SevenNet-l3i5+D3(BJ) (machine-learned potential) predicts that a neutral antimony self-interstitial (Sb_i) in trigonal LiSbTe2 in #164 (36-atom host supercell, chemical potentials taken from the elemental phases) has an E_f of 1.20 eV.

r2SCAN gives neutral antisite zirconium on the titanium sublattice (ZrTi) in tetragonal TiZrN2 in #123 (biaxially strained by +1.5% in the (001) plane, cell of 32 atoms) a mean density of states in a window of roughly ±0.4 eV centred on EF of 0.386 states/eV per atom.

r2SCAN gives the (100) face of marcasite-type OsSb2 (11.9 Å thick) a mean distance to the closest neighbouring atom of 2.597 Å, a distance between the top and bottom atomic planes of the slab of 11.22 Å and a shortest interatomic distance of 2.553 Å.

PET-OMat-S (machine-learned potential) gives rhombohedral Zr2Hf2CN3 in #160 a second-order elastic constant C44 of 160.6 GPa, a Poisson's ratio (Voigt–Reuss–Hill average) of 0.245, a longitudinal sound velocity vl (polycrystalline) of 6.497 km/s, a polycrystalline shear wave velocity of 3.773 km/s and a Debye temperature (elastic) of 542.3 K.